Simulation summary

With DFT-r2SCAN, we obtain for w-ZnO:Ca with Ca at 25% of cation sites ((0001) layer under equibiaxial strain of 0%, one Zn₃₆Ca₁₂O₄₈ special quasi-random cell, domain-wall-free polarity inversion through the h-BN-like layered structure) (remark: not checked against measurements) a polarization reversal barrier of 164.0 meV per formula unit, a reaction energy of polarization switching, E_final − E_initial, without dopant rearrangement of 5.2 meV per formula unit and a P_s = ΔP/2 along the c axis of 70.3 μC cm⁻². Calculations on the etch step (*Si)2(*SiH)SiF + F(g) → (*Si)(*SiH)SiF2 + *Si• (F• breaking the Si-Si back bond) on Si(100)-(2×1), with one H on each dimer atom (1.18 nm² cell) with rev-vdW-DF2//r2SCAN+rVV10 (remark: not checked against measurements) yield an energy change from the separated reactants to the product of -3.86 eV. Calculations on the reaction Al(CH3CH(CH2)CH3)3Cl* → Al(CH3CH(CH2)CH3)3* + Cl* on Al-terminated Ni2Al3(10-11) with rev-vdW-DF2 (remark: this method missed its lab check; no saddle was found on the path) yield a ΔE_max of the proposed path vs. adsorbed reactant of 0.40 eV. Calculations on Pt on Hf's site in HfZrO4 in Pc (polar orthorhombic phase, Hf and Zr in alternate (001) planes, charge +1, spin 1/2, about C1 symmetry, nucleus: O with 1 Pt at 1.92 Å, 1 Zr at 2.38 Å and 1 Hf at 2.43 Å, with the most spin) with DD-PBE0 on HSE06 geometries yield an isotropic ¹⁷O hyperfine constant A_iso of -41.3 MHz, a ¹⁷O anisotropic HFCC A_aniso (A∥ = A_iso + 2A_aniso) of -89.1 MHz, an e²qQ/h for ¹⁷O of 9.26 MHz and an integrated spin magnetization in the atom's Voronoi volume of 0.571 electrons. Calculations on K migration by the vacancy mechanism in ZrN in Fm-3m (on Zr's site, paired with a vacancy of Zr, rich limits set by the pure elements or spontaneous vacancies, ignoring other compounds) with optB86b-vdW on r2SCAN geometries (remark: the same calculation in r2SCAN missed its lab check; diffusion in real samples may be far faster) yield a Q with thermal equilibrium vacancies (Zr-rich limit) of 6.96 eV and a Q with thermal equilibrium vacancies (N-rich limit) of 4.14 eV. Calculations on an N atom (bonded to 2 C and Hf, and to Zr of the surface; one of 2 alike) of intact adsorbed Hf(NMe2)4 on hydroxylated m-ZrO₂(1̄11) slab with 4.5 bridge-bonded OH per nm² of surface (areal coverage of 0.75 per square nanometer) with r2SCAN on r2SCAN+rVV10 geometries (remark: a bond of the surface opens) yield a Q_Bader of N (ground state) of -1.28 e, a N Bader charge (core-hole state, incl. hole charge) of -1.20 e and an adsorbate's uptake of Bader electrons in response to core ionisation (overstates the charge transfer) of 0.21. With HISS, we obtain for interstitial Ga atom in the vicinity of the a-HfO₂/a-InGaZn₄O₇ interface (4.0 Å into the amorphous InGaZn4O7 from interface 2, bonded to 5 O at charge +3, Fermi level at the VBM of amorphous InGaZn4O7, against α-Ga) (remark: one site in one model; includes a wider rearrangement of the stack; not converged with the cell's size; a hybrid's energy for a metal is a doubtful reference; not checked against measurements) an E_f (q = +3) of -10.45 eV. Calculations on a single tungsten atom on the (0001) face of zirconium with transition-state theory on r2SCAN+rVV10 with PBEsol's prefactor (remark: this method missed its lab check on barriers; the program warned about an electronic state; functionals disagree on its spin; the slab's magnetism may be an artefact; the prefactor is assumed, and may be tenfold off) yield a per-path rate constant for adatom exchange with a surface atom at 25 °C of 44000 s⁻¹, a per-path rate constant for adatom exchange with a surface atom at 100 °C of 1.5e+06 s⁻¹, a per-path rate constant for adatom exchange with a surface atom at 250 °C of 8.2e+07 s⁻¹ and a per-path rate constant for adatom exchange with a surface atom at 400 °C of 7.6e+08 s⁻¹. With harmonic transition-state theory on optB88-vdW//rev-vdW-DF2, we obtain for the reaction N2H4* → NH2NH* + H* on Rh(211) precovered with 1.7 (EtCp) per nm² (1.78 nm² cell) (remark: the same calculation in rev-vdW-DF2 missed its lab check on clean surfaces' barriers; any barrier to entering the layer is left out) a log10 of the reactive sticking coefficient at 300 °C, neglecting site blocking by the layer of 0.0. Calculations on the transition state of the gas-phase ligand exchange Sn(CH3)4 + SiCl(CH3)3 → Sn(CH3)3Cl + Si(CH3)4 (singlet path) with ωB97X-D3(BJ) yield an interatomic distance R(Sn-C) of the cleaving bond of 2.24 Å, an order of the breaking tin-carbon bond from Mayer analysis of 0.71, an interatomic distance R(Si-Cl) of the cleaving bond of 2.68 Å, an order of the breaking silicon-chlorine bond from Mayer analysis of 0.43, an interatomic distance R(Sn-Cl) of the incipient bond of 3.20 Å and a Mayer bond order between the bond-forming Sn and Cl atoms of 0.19. With r2SCAN+rVV10, we obtain for (benzene)(1,3-cyclohexadiene)ruthenium adsorbed on Ru(0001), with a quarter layer of O in hcp hollows (2×2) (coverage 0.99 per nm², reacted: split into RuC6H8 (on O and Ru) and C6H6 (unbound), 6 Ru-C bonds opened) (remark: not checked against measurements; other products may be lower) a ΔE_ads, reactive, from the gas phase (exothermic < 0) of -2.25 eV. With PBEsol (partly with r2SCAN force constants) + T-matrix and Boltzmann transport, we obtain for V on Si's site in beta-Si3N4 in P63/m (charge +1, no free-carrier scattering, 1e20 defects/cm³) (remark: the same calculation in r2SCAN missed its lab check on dopants that give free carriers; the defect's scattering is probably a little low; this method makes the pure crystal's conductivity far too high) a lattice thermal conductivity perpendicular to the c axis at room temperature of 74.8 W/mK and a phonon thermal conductivity parallel to the c-axis at room temperature of 148 W/mK. With PBEsol on HSE06 geometries, we obtain for the complex formed by a Li interstitial defect and substitutional C on the O site in monoclinic gallium(III) oxide (charge 0, spin 1/2, on the O site with 4 Ga at a mean 2.01 Å, about C1 symmetry, nucleus: Ga with 5 O at 1.95 to 2.17 Å and 1 C at 2.05 Å, 2.05 Å from the atom with the most spin) (remark: this charge is never the stable one; the isotropic part lacks core polarization) a Fermi contact term for ⁶⁹Ga of 58.1 MHz and an axial hyperfine coupling constant b of ⁶⁹Ga (with A∥ = a + 2b) of 10.1 MHz. Calculations on the ligand transfer F* + B(NMe2)3 → NMe2* + BF(NMe2)2, which hands NMe2 to a top Li atom (originally bonded to 5 F) on LiF(100) (1.18 nm² surface cell) with rev-vdW-DF2//r2SCAN+rVV10 (remark: r2SCAN+rVV10 missed its lab check on barriers; a lower path may exist; a surface atom is also pulled from its site; the saddle may be that of another motion) yield an energy barrier from the adsorbed state of 2.83 eV, an apparent activation barrier relative to the separated reactants of 2.40 eV and an E_TS − E_products(ads) of 0.10 eV. Calculations on the protolytic elimination of HF from HfF₄ + PH₃ to form Hf(PH₂)F₃ in the gas phase with ωB97M-V//ωB97X-D3(BJ) (remark: this method missed its lab check on transition metals' reaction enthalpies) yield a ΔH_r(T = 298 K) of 167.2 kJ/mol, a Gibbs free energy change for the reaction at 100 °C and 1 bar of 159.8 kJ/mol, a Gibbs free energy change for the reaction at 200 °C and 1 bar of 157.9 kJ/mol, a Gibbs free energy change for the reaction at 300 °C and 1 bar of 155.9 kJ/mol and a Gibbs free energy change for the reaction at 400 °C and 1 bar of 153.7 kJ/mol. With PBE0-D3(BJ)//ωB97X-D3(BJ), we obtain for the gas-phase dissociation SeMe(NEt2) → SeMe + NEt2 (remark: not checked against measurements) a BDE at 0 K of 1.92 eV. Calculations on the second transition state in the aqueous cleavage of the Si-N bond of Si(NHSiH3)2(NH2)-NHSiH3 (a cluster model of silicon nitride) by HO2⁻ (keeping its O-O bond) (3 further explicit waters, etchant at 1 mol/L, associative path; at this point: H transfer) with B3LYP-D4/C-PCM yield a Si–N distance to the leaving group of 1.976 Å and an absolute value of the imaginary frequency of 913 cm^-1. Calculations on the complex formed by an O interstitial and an O interstitial in hexagonal lanthana in P3̄m1, no. 164 (charge -2, at a 6-fold site of O, C1 symmetry, local vibrational mode: the 5th highest of 6, mostly of atoms other than the defect's O and O) with DFT-r2SCAN (remark: its lab check passed, but had no case like this; may lie within the host's longitudinal optical band) yield a wave number within the harmonic approximation of 567 cm^-1. With r2SCAN+rVV10, we obtain for the etch step (*Ge)2(*GeH)Ge(OH) + H2O(g) → (*Ge)(*GeH)Ge(OH)2 + *GeH (H2O breaking the Ge-Ge back bond) on Ge(100)-(2×1), with one H on each dimer atom (1.28 nm² cell) a ZPE correction to E_a (adsorbed state → TS) of -0.12 eV, a ZPE correction to E_TS (referenced to the separated reactants) of -0.05 eV, a zero-point energy term in the adsorption energy of the pre-reaction complex of 0.07 eV and a ΔE_ZPE for forming the product from the separated reactants of 0.00 eV. With DFT-r2SCAN, we obtain for an O atom (bonded to 2 In and 2 Ga; 3.28 Å from the defect) at an O vacancy (charge 0; the missing O was bonded to 1 In and 2 Ga; nearest metals Ga at 1.6 Å, Ga at 1.8 Å, In at 2.5 Å, Ga at 3.0 Å and Zn at 3.2 Å) in non-crystalline In–Ga–Zn oxide with [In]:[Ga]:[Zn] = 1:3:2 (remark: not checked against measurements; a learned potential made the glass; with the core hole its sign may differ) an initial-state O 1s binding energy relative to the average for oxygen in the defect-free film of 0.06 eV and an initial-state O 1s core-level binding energy shift relative to the same atom in the defect-free structure of -0.15 eV. Calculations on Ca-Sn codoped zincblende GaN with 8.33% and 8.33% of the cations replaced, respectively (fully relaxed, single Ga₄₀Ca₄Sn₄N₄₈ SQS) with DFT (LDA) (remark: the same calculation in HSE06 missed its lab check) yield a calculated energy band gap (counting any defect levels) of 1.07 eV. Calculations on substitutional Pd on the Ta site in Ta₂C (tantalum hemicarbide) in P3̄m1, no. 164 (rich limits from the elemental reference phases or the onset of spontaneous vacancy formation, neglecting secondary compound phases) with DFT-r2SCAN (remark: not checked against measurements) yield a solution energy of Pd under Ta-rich conditions, relative to bulk Pd of 2.74 eV and a solution energy of Pd under C-rich conditions, relative to bulk Pd of 1.65 eV. With PBEsol ΔSCF on r2SCAN+rVV10 geometries, we obtain for a Hf atom (bonded to 3 N and 5 C, and to Ge of the surface) of intact adsorbed HfCp(NMe2)3 on (100)-oriented Si₀.₅Ge₀.₅ with a bare surface (tilted dimers, p(2×2) superstructure) (areal coverage of 0.82 per square nanometer) (remark: not checked against measurements; one random arrangement of the alloy; partly dissociated, with a bond stretched by over 18%; at best metastable, as a reacted form is lower; less sure for a transition metal in a compound) a core-level shift (CLS) of Hf 4f7/2 referenced to Hf with 3 N and 5 C bonded neighbors in the isolated HfCp(NMe2)3 molecule of 0.30 eV. With DFT-HSE06, we obtain for C at an interstitial site near the interface of nitrided SiO₂ on 4H-SiC(112̄0) (0.1 Å into the amorphous SiO2 from interface 2, bonded to 1 H + 1 N + 1 Si at charge +2, bonded to 1 O + 2 Si at charge -2, Fermi level at the VBM of 4H-SiC, against graphite) (remark: one site in one model; the defect moves or rebonds away from this site; not checked against measurements) an E_f (q = +2) of 2.85 eV, an E_f (q = +1) of 3.06 eV and an E_f (q = 0) of 3.29 eV.